Computed values

Calculations on Ge9Sn5 (space group R3m, No. 160) with DFT (PBEsol) yield a density of electronic states g(E) within roughly 0.4 eV on either side of the Fermi level of 0.086 states/eV per atom, a modulus of rigidity (Hill average) of 32.20 GPa, an E_VRH of 80.93 GPa, a stiffness matrix element C11 of 101.7 GPa, a stiffness matrix element C12 of 34.74 GPa and a stiffness matrix element C13 of 29.16 GPa.

Calculations on AgHfNi (space group I4mm, No. 107) with BEEF-vdW yield a formation energy per atom of -0.21 eV/atom.

With rMS-RPBEl, we obtain for antiperovskite Er3InN a density of electronic states g(E) within roughly 0.2 eV on either side of the Fermi level of 1.788 states/eV per atom, a spin polarization around the Fermi energy of -90.79 % and a largest local magnetic moment (spin contribution) of 2.625 μB.

With r2SCAN meta-GGA, we obtain for Cs2MoOBr5 (space group I4mm) a volume of 34.7 Å³/atom.

With HSE06 hybrid DFT, we obtain for Nb2VZn (space group P4/mmm, No. 123) a formation energy per atom of -0.04 eV/atom.

Calculations on AlFe2Zr2 (space group Immm, No. 71) with DFT (PBEsol) yield a B_0 of 156 GPa.

With r2SCAN meta-GGA, we obtain for HfMo3Nb2 (space group Cmmm, No. 65) (in the TaNb2Mo3 lattice) an electron-phonon mass enhancement parameter λ of 0.665 and an electron mean free path at 300 K of 6.550 nm.

With DD-PBE0+SOC, we obtain for Sc2B2O4SeS (space group Cm) (on the lattice of Y2B2O4SeS) a calculated direct gap E_g,dir of 3.715 eV.

Calculations on BaFLiS (space group P4/nmm, No. 129) with r2SCAN meta-GGA yield a low-frequency dielectric constant of 10.6.

Calculations on CdPb3SSe2Te (space group Amm2, No. 38) with DFT (PBEsol) (remark: without LO-TO splitting) yield an ω_max(Γ) of 139 cm-1.

With PET-OMAD-S (machine-learned potential), we obtain for ordered CdCuAs0.75P0.25 (space group I4mm, No. 107) a formation energy per atom of 0.00 eV/atom.

With DFT (PBEsol), we obtain for Al3Si2Ti3Zn (space group P-62m, No. 189) a density of electronic states g(E) within roughly 0.2 eV on either side of the Fermi level of 0.629 states/eV per atom, a modulus of rigidity (Hill average) of 67.14 GPa, an E_VRH of 171.7 GPa, a stiffness matrix element C11 of 217.4 GPa, a stiffness matrix element C12 of 92.36 GPa and a stiffness matrix element C13 of 97.86 GPa.